{"compound": "FeLiSSe (11-20) surface", "space_group": "P3m1", "system": "5.3 Å thick", "method": "r2SCAN", "remark": "doubtful", "surface formation energy [J/m²]": 0.2}
{"compound": "rutile VO2", "space_group": "P42/mnm", "system": "(001) surface, 7.0 Å film", "method": "PET-OMat-S (machine-learned potential)", "surface formation energy [J/m²]": 1.5}
{"compound": "ordered GaP0.4As0.4Sb0.2 (11-20) surface", "space_group": "R3m", "system": "4.1 Å thick", "method": "PET-MAD-S 1.6+D3(BJ) (machine-learned potential)", "surface formation energy [J/m²]": 0.7}
{"compound": "Al2CuRu (110) surface", "space_group": "P4/mmm", "system": "8.6 Å thick", "method": "r2SCAN", "surface formation energy [J/m²]": 1.8}
{"compound": "palladium (111) surface", "space_group": "Fm-3m", "system": "13.7 Å thick", "method": "PBE", "surface formation energy [J/m²]": 1.3, "experimental value": "Pd (fcc, Fm-3m): mean surface energy 2.1 J/m²"}
{"compound": "fully lithiated graphite (LiC6)", "system": "(10-10) surface plane, 11.2 Å thick", "method": "SevenNet-0 (machine-learned potential)", "surface formation energy [J/m²]": 3.2}
{"compound": "Pt2Rh", "space_group": "P-3m1", "system": "(0001) surface, 13.6 Å film", "method": "WC", "remark": "doubtful: it includes the strain energy of another functional's geometry", "surface formation energy [J/m²]": 1.9}
{"compound": "Rh2O3(II)-type indium oxide (010) surface", "system": "5.5 Å thick", "method": "PBEsol", "surface formation energy [J/m²]": 1.4}
{"compound": "ordered In0.5Ga0.5N (11-20) surface", "space_group": "P3m1", "system": "6.6 Å thick", "method": "PBEsol", "remark": "doubtful: it includes the strain energy of another functional's geometry", "surface formation energy [J/m²]": 1.4}
{"compound": "anti-NiAs-type niobium nitride (10-10) surface", "system": "10.3 Å thick", "method": "PW91", "remark": "doubtful: it includes the strain energy of another functional's geometry", "surface formation energy [J/m²]": 2.2}
{"compound": "MgNaAs (001) surface", "space_group": "P4/nmm", "system": "7.2 Å thick", "method": "PBEsol", "remark": "doubtful: it includes the strain energy of another functional's geometry", "surface formation energy [J/m²]": 0.3}
{"compound": "ordered Mg0.25Cd0.25Zn0.5O (010) surface", "space_group": "Cm", "system": "8.3 Å thick", "method": "MACE-MPA-0 (machine-learned potential)", "surface formation energy [J/m²]": 0.9}
{"compound": "C54 titanium digermanide (010) surface", "system": "6.4 Å thick", "method": "r2SCAN+rVV10", "remark": "doubtful: it includes the strain energy of another functional's geometry", "surface formation energy [J/m²]": 1.5}
{"compound": "ordered Ga0.25Al0.75 (010) surface", "space_group": "C2/m", "system": "5.8 Å thick", "method": "PBE", "surface formation energy [J/m²]": 0.8}
{"compound": "ZnAuGe2", "space_group": "Pmn21", "system": "(100) surface, 6.0 Å film", "method": "PET-OMAD-S (machine-learned potential)", "surface formation energy [J/m²]": 0.5}
{"compound": "ordered In0.5Al0.5Sb (11-20) surface", "space_group": "R3m", "system": "6.7 Å thick", "method": "PBE", "remark": "doubtful: it includes the strain energy of another functional's geometry", "surface formation energy [J/m²]": 0.5}